DFT results

## Ba2Ca2P2O (I4/mmm)
optB88-vdW results
single-crystal elastic constant C44: 25.46 GPa
Poisson's ratio (Hill): 0.226
v_L (polycrystal): 5.036 km/s
transverse wave speed c_T in a polycrystalline solid: 2.997 km/s
Debye temperature from elastic constants: 334.2 K

## TiSi (010) surface (Cmcm), 4.7 Å thick film
DFT-LDA results
remark: doubtful: it includes the strain energy of another functional's geometry
surface energy per unit area: 1.9 J/m²

## Sr6ZrO8 (Fm-3m), substitutional sulfur impurity at the oxygen site (SO) (6-fold site), 12.5% S doping
GW (G0W0@r2SCAN) results
theoretical maximum bandgap in the neighbourhood of the Fermi energy: 4.809 eV
theoretical E_LUMO − E_HOMO: 4.809 eV

## Co2PdCuO (P4/mmm)
SevenNet-0 (machine-learned potential) results
remark: doubtful: the cell and its end members may not have kept one structure
alloy formation enthalpy from the Pm-3m parent compounds Pd3CuO and Co3CuO: -162.3 meV atom⁻¹

## AlSCl (P3m1), two-dimensional crystal, 1-layer
vdW-DF-C09 results
energy of cleavage: 0.4 J/m²

## B5P2AsSb2 (C2), (100) surface, 7.7 Å film
SG4 results
VBM depth below vacuum: 4.7 eV

## Lu2O2Se (P63/mmc), (11-20) surface, 5.6 Å film
MACE-MPA-0 (machine-learned potential) results
surface energy per unit area: 1.2 J/m²

## NbMo4PtAl2 (Pm)
r2SCAN+D3(BJ) results
N(E) within ~0.4 eV of E_F: 0.603 states/eV per atom

## InAl2BAs4 (R3m), neutral B-on-As antisite (next to 3 Al and 1 In), 32-atom cell, from the pure elements
r²SCAN results
remark: doubtful
formation energy E_f: 2.7 eV

## Hf3Cu5 (P4/mmm)
r²SCAN results
lattice parameter along the a axis: 3.227 Å
lattice parameter c: 11.71 Å
mass per unit volume: 11.62 g/cm^3
mean NN distance: 2.665 Å
average distance between Hf and its 9 nearest neighbours: 2.755 Å

## 6R-TaS2, substitutional silicon impurity at the sulfur site (SiS) (site 3 of 4), 1 out of 16
vdW-DF2 results
remark: doubtful: this method may have relaxed the cell to another structure than the given one
N(E) within ~0.4 eV of E_F: 0.522 states/eV per atom

## Lu2Cu2In (P4/mbm)
r2SCAN+SOC results
N(E) within ~0.2 eV of E_F: 0.659 states/eV per atom

## Cs3ClBr2 (10-10) surface (P-3m1), 17.4 Å thick film
PBEsol+D3(BJ) results
remark: doubtful
theoretical band gap: 4.2 eV

## BaNCOI (001) surface (Pnma), 11.8 Å thick film
TM results
remark: doubtful: the result may have an error that comes from the set-up or the analysis
E_vac − E_CBM: 1.8 eV

## MgNi5 (Cmmm)
WC results
remark: doubtful: it includes the strain energy of another functional's geometry
E_f: 0.0 eV atom⁻¹

## H6NC2OCl (P21/m)
HSEsol results
theoretical maximum bandgap in the neighbourhood of the Fermi energy: 5.819 eV
theoretical E_LUMO − E_HOMO: 5.819 eV

## MoSn2O6 (001) surface (P42/mnm), 4.9 Å thick film
HSE results
VBM depth below vacuum: 5.7 eV

## Cs2SiF6 (Fm-3m)
DFT-LDA results
theoretical maximum bandgap in the neighbourhood of the Fermi energy: 7.461 eV
theoretical E_LUMO − E_HOMO: 7.461 eV

## Sr6AlSb2 (P-62m)
GGA-PBEsol results
remark: without LO-TO splitting
maximum zone-center phonon frequency (no LO-TO splitting): 209 cm^-1

## Pb4SnSe5 (100) surface (C2/m), 12.4 Å thick film
HISS+SOC results
VBM depth below vacuum: 5.0 eV

## Zr4PtIn2Ga (I4/mmm)
HSE results
E_f: -0.6 eV atom⁻¹

## Ti2ZnAl (110) surface (P4/mmm), 7.9 Å thick film
DFT-LDA results
N(E) within ~0.2 eV of E_F: 1.199 states/eV per atom

## Y2PtAs2 (P63mc)
r2SCAN-L results
N(E) within ~0.2 eV of E_F: 0.091 states/eV per atom

## CaMn4Al8 (I4/mmm)
r²SCAN results
remark: not the ground state; doubtful
lattice parameter along the a axis: 8.779 Å
lattice parameter c: 4.885 Å

## full-Heusler ScPd2Sn (110) surface, 9.2 Å thick film
optB88-vdW results
N(E) within ~0.2 eV of E_F: 0.680 states/eV per atom

## MoReS3Se (P2/m), two-dimensional crystal, 2 ML
r2SCAN+D3(BJ) results
work function: 4.4 eV

## Y3Sc2 (R-3m), neutral vacant scandium site (VSc), 35-atom host supercell, Y-rich regime
MACE-MPA-0 (machine-learned potential) results
formation energy E_f: 1.7 eV

## CoCu5Al (11-20) surface (R3m), 6.4 Å thick film
GGA-PBEsol results
work function: 4.5 eV

## Ta2CSeTe (P3m1), sheet, 1 layer
rev-vdW-DF2 results
E_f: -0.6 eV atom⁻¹

## Sc5Ge2Te2 (Cmce), substitutional silicon impurity at the germanium site (SiGe), 1 out of 8
r²SCAN results
lattice parameter along the a axis: 14.31 Å
b: 7.403 Å
lattice parameter c: 7.417 Å
average bond length at the dopant site (9 nearest neighbors): 2.806 Å
lattice volume change on a per-atom basis: -0.304 %

## MnNi3Te3Se (R3m)
DFT-LDA results
remark: doubtful: it includes the strain energy of another functional's geometry
alloy formation enthalpy from the P-43m parent compounds MnNi3Se4 and MnNi3Te4: 9.039 meV atom⁻¹

## LaCoAs2 (P4/nmm), neutral vacant lanthanum site (VLa), supercell of 32 atoms
r²SCAN results
N(E) within ~0.4 eV of E_F: 0.555 states/eV per atom
electron spin polarization in an energy window around E_F: 5.86 %
total spin moment per cell: 6.635 Bohr magnetons
maximum spin magnetic moment on a single atom: 0.870 Bohr magnetons